DFT results

compound & space group & case & theory & remark & energy relative to the P-3m1 ordering with 25% unlike pairs [meV atom⁻¹] \\
\hline
SrCaO2 & P-3m1 & P-3m1 order with 12% unlike pairs & AM05 & doubtful: it includes the strain energy of another functional's geometry & 0.618 \\
RbAg2TlSe2 & P-3m1 & P-3m1 order with 62% unlike pairs & DFT (r2SCAN) & - & 9.490 \\
NbSeS & P-3m1 & P-3m1 order with 12% unlike pairs & rSCAN & doubtful: it includes the strain energy of another functional's geometry & 0.525 \\